DFT results

When YSO [C2/m, monoclinic] (Cm ordering, 54% unlike pairs) is calculated with HSE (remark: doubtful: it includes the strain energy of another functional's geometry), the energy relative to the Cm ordering with 82% unlike pairs is 277.7 meV/atom.